Calculated properties

Q: What does EV93 give for xenon (Xe) (P6_3/mmc) (P = 3 GPa)?
A: The hole mass (harmonic mean over directions) is 1.158 m_e.

Task: estimate the HSEsol result for Co5Cu4Ni (P3m1).
Answer: calculated band gap 0.00 eV

Task: estimate the r2SCAN result for ZrTiW2C3 (Cm).
Answer: mean distance from the Zr site to its 5 nearest neighbours 2.290 Å

Task: estimate the PBEsol result for Ga3IrTi2 (R-3m).
Answer: density of states within about 0.2 eV of the Fermi level 0.704 states/eV per atom

Task: estimate the SevenNet-0 (machine-learned potential) result for Ag2Au5Fe (I4/mmm) (remark: without LO-TO splitting).
Answer: highest zone-center phonon frequency 134 cm⁻¹

Task: estimate the PBEsol result for cerium gallate (CeGaO3) (Pm-3m).
Answer: density of states within about 0.2 eV of the Fermi level 1.794 states/eV per atom, spin polarisation near the Fermi level 100 % and largest spin moment on one atom 0.977 μB

Q: What does r2SCAN+D3(BJ) give for wurtzite zinc sulfide?
A: The calculated band gap is 2.88 eV.
When it is measured, the band gap is 3.91 eV (2H, 2 K, gap at Gamma).

Task: estimate the r2SCAN result for Br6CsKU (F-43m) (+1.5% biaxial strain in (111), no Poisson relaxation) (remark: doubtful).
Answer: calculated band gap 0.00 eV

Q: What does HSE06 give for double perovskite Ca2LaNbO6 (uniaxially strained by +0.5% along [001])?
A: The calculated band gap is 4.83 eV.

Task: estimate the BLYP result for C15 CaPt2 (Fd-3m).
Answer: density of states within about 0.2 eV of the Fermi level 0.675 states/eV per atom

Task: estimate the PET-OMat-S (machine-learned potential) result for AlNiRu2 (P4/mmm).
Answer: lowest optical phonon at the zone centre (negative if imaginary) 51.34 cm⁻¹

Q: What does HSE06 give for LaY4 (Cmmm)?
A: The lowest optical phonon at the zone centre (negative if imaginary) is 20.26 cm⁻¹.

Task: estimate the HSE06+D3 result for Br2La2Si (R-3m).
Answer: calculated band gap 0.73 eV

Q: What does PET-OMat-S (machine-learned potential) give for Ag3BrCl2Te6 (P1)?
A: The bulk modulus is 29 GPa.

Task: estimate the MACE-MPA-0 (machine-learned potential) result for CoIr4 (R-3m) (remark: without LO-TO splitting).
Answer: highest zone-center phonon frequency 225 cm⁻¹

Task: estimate the r2SCAN result for AuMn2RuSb2 (P-4m2) (uniaxially strained by +3% along [110]).
Answer: density of states within about 0.2 eV of the Fermi level 0.523 states/eV per atom, spin polarisation near the Fermi level 16.57 %, largest spin moment on one atom 4.065 μB, energy relative to the unstrained cell 3.244 meV/atom and uniaxial stress, positive in tension 1.726 GPa